First-principles data

Crystal & Space group & System & Method & Result \\
\hline
InAl3As2SbP & Pm & - & PBEsol & lowest optical-branch frequency at the BZ center (negative for an imaginary mode) 41.50 cm-1 \\
Mg₂TiZn₆ & P6/mmm & - & PBEsol & lowest optical-branch frequency at the BZ center (negative for an imaginary mode) 68.99 cm-1; phonon-limited basal-plane resistivity at 300 K 27.13 micro-ohm cm; ρph(300 K) along c 19.22 micro-ohm cm; electron-phonon coupling constant λ 0.570; electronic mean free path at T = 300 K 5.267 nm \\
CdPd5As & P4/mmm & - & HSE06 & lowest optical-branch frequency at the BZ center (negative for an imaginary mode) 81.90 cm-1 \\
WRe₂S₅Te & P3m1 & - & r2SCAN+D3(BJ) & lowest optical-branch frequency at the BZ center (negative for an imaginary mode) 18.17 cm-1 \\
W & Pm-3n & +1% uniaxial strain along [110] & BEEF-vdW & lowest optical-branch frequency at the BZ center (negative for an imaginary mode) 96.56 cm-1 \\
Sc₂Ag₃ & I4/mmm & - & PBEsol & lowest optical-branch frequency at the BZ center (negative for an imaginary mode) 92.66 cm-1 \\
Rb₄CdP₂ & R-3m & - & HSEsol & lowest optical-branch frequency at the BZ center (negative for an imaginary mode) 38.88 cm-1 \\
LaRu₂SiAs & I4mm & (001) plane strained biaxially by +1%, remaining dimensions unchanged & PET-MAD-S 1.6 (machine-learned potential) & lowest optical-branch frequency at the BZ center (negative for an imaginary mode) 92.15 cm-1 \\
GaAlNAs & R3m & - & PBEsol & lowest optical-branch frequency at the BZ center (negative for an imaginary mode) 51.59 cm-1 \\
Sr2HgO2Br2 & C2/m & - & r2SCAN & lowest optical-branch frequency at the BZ center (negative for an imaginary mode) 56.70 cm-1; mean electronic dielectric constant ε∞ 3.632; zero-frequency electronic refractive index (directional average) 1.906 \\
InAl₄N₅ & R-3m & -0.8% (0001) biaxial strain & r2SCAN & lowest optical-branch frequency at the BZ center (negative for an imaginary mode) 122.7 cm-1; Tr(κL)/3 at 300 K 21.17 W m-1 K-1; phonon thermal conductivity κph in the plane normal to c at 300 K 24.90 W m-1 K-1; κL,c(300 K) 13.72 W m-1 K-1; lattice thermal conductivity (κxx + κyy + κzz)/3 at 300 K with one isotope per element 21.20 W m-1 K-1 \\
CdIr₂Sn₂ & P-3m1 & +1% (0001) biaxial strain & PBEsol & lowest optical-branch frequency at the BZ center (negative for an imaginary mode) 74.43 cm-1 \\
famatinite-type Cu₃AsSe₄ & - & +1.5% [110]/[001] shear strain & PET-MAD-S 1.6 (machine-learned potential) & lowest optical-branch frequency at the BZ center (negative for an imaginary mode) 62.72 cm-1 \\
RaPbSeO₆ & P312 & - & PBEsol & lowest optical-branch frequency at the BZ center (negative for an imaginary mode) 76.18 cm-1; mean electronic dielectric constant ε∞ 4.219; zero-frequency electronic refractive index (directional average) 2.054 \\
GaAl₂BP₄ & R3m & +1.2% (0001) biaxial strain & r2SCAN & lowest optical-branch frequency at the BZ center (negative for an imaginary mode) 80.88 cm-1 \\
Rb3AgI4 & Cmmm & - & r2SCAN & lowest optical-branch frequency at the BZ center (negative for an imaginary mode) -39.58 cm-1; mean electronic dielectric constant ε∞ 3.063; zero-frequency electronic refractive index (directional average) 1.750 \\
Ga₂S₂Te & I4₁md & +1.5% (110) biaxial strain & PBEsol & lowest optical-branch frequency at the BZ center (negative for an imaginary mode) 44.88 cm-1; mean electronic dielectric constant ε∞ 6.656; zero-frequency electronic refractive index (directional average) 2.580 \\
MgHfF₆ & C2/m & at the lattice parameters of MgTiF₆ & PBEsol & lowest optical-branch frequency at the BZ center (negative for an imaginary mode) -58.33 cm-1; mean electronic dielectric constant ε∞ 2.104; zero-frequency electronic refractive index (directional average) 1.451 \\
SnW₄S₃Se₇ & P3m1 & - & rVV10 & lowest optical-branch frequency at the BZ center (negative for an imaginary mode) 12.74 cm-1 \\
WAs₂ & P6₄22 & - & r2SCAN & lowest optical-branch frequency at the BZ center (negative for an imaginary mode) -106.6 cm-1 \\
Ga₃AlAs₂Sb₂ & R3m & uniaxial [1-100] strain of +1% & r2SCAN & lowest optical-branch frequency at the BZ center (negative for an imaginary mode) 42.01 cm-1 \\
BaHfP₂ & R-3m & - & vdW-DF-C09 & lowest optical-branch frequency at the BZ center (negative for an imaginary mode) 89.43 cm-1 \\
CrB-type NbB & - & - & r2SCAN & lowest optical-branch frequency at the BZ center (negative for an imaginary mode) 222.6 cm-1 \\
Cu₅Ga & Cmmm & -1% (001) biaxial strain & PBEsol & lowest optical-branch frequency at the BZ center (negative for an imaginary mode) 143.1 cm-1 \\
Li₂HfCl₆ & R-3 & uniaxial [11-20] strain of -1% & HSE06+D3 & lowest optical-branch frequency at the BZ center (negative for an imaginary mode) 86.80 cm-1 \\
BaCdOSe & P6₃mc & +0.75% (0001) biaxial strain & LDA & lowest optical-branch frequency at the BZ center (negative for an imaginary mode) 44.64 cm-1; mean electronic dielectric constant ε∞ 5.805; zero-frequency electronic refractive index (directional average) 2.409; birefringence Δn (ne − no) -0.295 \\
TaCr₂Mn & F-43m & - & LDA & lowest optical-branch frequency at the BZ center (negative for an imaginary mode) 228.4 cm-1 \\
Pt3Pd5 & R-3m & - & PBEsol & lowest optical-branch frequency at the BZ center (negative for an imaginary mode) 99.60 cm-1; phonon-limited basal-plane resistivity at 300 K 9.405 micro-ohm cm; ρph(300 K) along c 9.636 micro-ohm cm; electron-phonon coupling constant λ 0.360; electronic mean free path at T = 300 K 6.362 nm \\
cristobalite-type GeO₂ & P4₁2₁2 & - & HSE06 & lowest optical-branch frequency at the BZ center (negative for an imaginary mode) 62.07 cm-1 \\
Zr₃N₂ & R-3m & - & PET-OMat-S (machine-learned potential) & lowest optical-branch frequency at the BZ center (negative for an imaginary mode) 106.9 cm-1 \\
LuAl2GaN4 & Pmm2 & - & PET-MAD-S 1.6 (machine-learned potential) & lowest optical-branch frequency at the BZ center (negative for an imaginary mode) 115.7 cm-1 \\
GaNbO₄ & I-4 & uniaxial [110] strain of +2% & PBEsol & lowest optical-branch frequency at the BZ center (negative for an imaginary mode) 29.99 cm-1; mean electronic dielectric constant ε∞ 2.462; zero-frequency electronic refractive index (directional average) 1.569 \\